{"formula": "amorphous InGaZnO4 with 6.9 OH per nm²", "case": "band of the O-H stretch of OH bonded to Ga and In (one mode per cell) at the reacting site after the step O-H* + O-HfCl3* → (O)2HfCl2* + HCl (earlier: HfCl4 binds at O-H and loses Cl as HCl), 1.2 nm² cell", "xc": "rev-vdW-DF2", "remark": "one small patch, and a learned potential made the glass; the product may have lower forms", "mean bond length ⟨r⟩ of the stretching bonds [Å]": 0.974}
{"formula": "Hf0.5Zr0.5O2 in the monoclinic P21/c phase, Al substituting on 6.25% of cation sites and Cl on 3.12% of anion sites", "case": "stress-free, one quasi-random Hf15Zr15Al2O62Cl2 cell", "xc": "PBEsol", "remark": "not checked against measurements", "energy relative to the polar orthorhombic Pca2_1 phase [meV per formula unit]": -51.4}
{"formula": "AlSb", "sg": "F-43m, no. 216", "case": "zirconium-for-aluminum substitution (Zr_Al), charge +1, no free-carrier scattering", "xc": "r2SCAN + T-matrix and Boltzmann transport", "remark": "this method missed its lab check on dopants that give free carriers; the defect's scattering is probably a little low", "lattice heat conductivity for 1 × 10¹⁷ defects per cubic centimetre at 300 K [W/m·K]": 62.5, "κ_lat(300 K) at a defect concentration of 1×10¹⁸ cm⁻³ [W/m·K]": 60.3, "lattice thermal conductivity at 300 K for a defect concentration of 1 × 10¹⁹ cm⁻³ [W/m·K]": 47.5, "phononic thermal conductivity at 300 K with 1 × 10²⁰ defects per cubic centimeter [W/m·K]": 22.2, "lattice part of the thermal conductivity at 300 K with 1 × 10²¹ defects per cm³ [W/m·K]": 7.24}
{"formula": "Ga vacancy plus 2 H near the interface of Al2O3 on GaN(0001)", "case": "0.8 Å into the GaN from interface 1, the Ga face, (0001), of GaN against Al2O3", "xc": "HSE06", "remark": "one site in one model; a metastable level; includes a wider rearrangement of the stack; this method missed its lab check", "E(+3/+2) − EV, with EV of GaN [eV]": 1.19}
{"formula": "(100) crystal plane of beta-phase ZrF4, as a surface", "case": "ligand transfer F* + AlCl(CH3)2 → CH3* + AlFCl(CH3), which hands CH3 to a top Zr atom (originally bonded to 6 F; already with 1 CH3 in place of as many F), 1.54 nm² cell", "xc": "ωB97M-V//r2SCAN+rVV10", "remark": "r2SCAN+rVV10 missed its lab check on barriers; a barrierless path may exist; a higher saddle may lie on the way; a lower path may exist; the barrier may be largely the molecule's release from another site; the product has a lower form", "highest overall barrier between any state and a later state, with the desorption step counted [eV]": 2.64}
{"formula": "polar orthorhombic (Pca21) Hf0.5Zr0.5O2 with Al on 6.25% of the cation sites and F on 3.12% of the anion sites", "case": "stress-free, one quasi-random Hf15Zr15Al2O62F2 cell, lowest unconstrained path found for polarization reversal in 32 formula units", "xc": "PBEsol", "remark": "not checked against measurements", "polarization switching barrier [meV per formula unit]": 44.7}
{"formula": "gas-phase protolysis MnCp2 + CH3CH2OH → Mn(CH3CH2O)Cp + CpH", "xc": "PBE0-D3(BJ)//ωB97X-D3(BJ)", "remark": "the same calculation in ωB97M-V missed its lab check on activation energies; the saddle lies below the separated products; a ground state's spin is unsure", "activation enthalpy at 298 K (from separated reactants, sextet path) [kJ/mol]": 14.8}
{"formula": "Sr adatom on a free-standing 1T-TiS2 monolayer containing a single top-layer S vacancy", "case": "where it lands from below", "xc": "r2SCAN+rVV10", "remark": "this method missed its lab check", "vertical displacement from the sheet midplane, upward positive [Å]": -3.19}
{"formula": "in-plane migration of the substitutional W plus Al-site vacancy pair along the Σ3 (111)[1-10] symmetric tilt boundary of IrAl with the CsCl structure", "xc": "PBEsol", "remark": "not checked against measurements", "migration energy barrier in the [1-10] direction [eV]": 2.03, "migration energy barrier in the [11-2] direction [eV]": 2.03, "migration barrier along the easiest direction, referenced to bulk [eV]": -1.94, "migration barrier in the easiest direction minus the bulk's, plus the segregation energy [eV]": -2.72}
{"formula": "TiO2-terminated tetragonal SrTiO3(001), initially bare, with 9.9 O per nm² each replaced by 2 F", "case": "1.21 nm² cell", "xc": "r2SCAN+rVV10", "remark": "a rebuilt layer, which a real surface needn't reach; the slab may be too thin", "pre-modification mean Bader charge, lifted surface Sr bonded to 5 added F [e]": 1.62, "average Bader atomic charge after the modification, for lifted surface Sr bonded to 5 of the added F [e]": 1.74, "avg. Sr–O backbond length, pre-modification (only bonds left intact, raised surface Sr with 5 added F attached) [Å]": 2.694, "average length of the intact Sr–O back bonds after surface modification (lifted surface Sr bonded to 5 added F) [Å]": 3.225}
{"formula": "bare W(110)", "case": "O atom (bonded to N, and to W of the surface) of intact adsorbed N2O, coverage 0.88 per nm²", "xc": "r2SCAN ΔSCF on r2SCAN+rVV10 geometries", "remark": "its lab check passed, but had no case like this; at best metastable, as a reacted form is lower", "EB(O 1s) (EF = 0, calibrated to one experimental line) [eV]": 530.62}
{"formula": "gallium zinc oxide (amorphous, 2 Ga per 1 Zn)", "case": "O atom (bonded to 2 Ga and 1 Zn; 3.55 Å from the defect) at interstitial H (charge -1; as H on metal; nearest metals Ga at 1.6 Å, Ga at 2.5 Å, Zn at 2.6 Å, Ga at 2.9 Å and Ga at 3.1 Å)", "xc": "LAK on r2SCAN geometries", "remark": "such values missed their lab check; a learned potential made the glass; usually not the lowest form at this charge; the sign means little, as η is near 1", "¹⁷O NMR quadrupolar coupling parameter C_Q [MHz]": 4.21}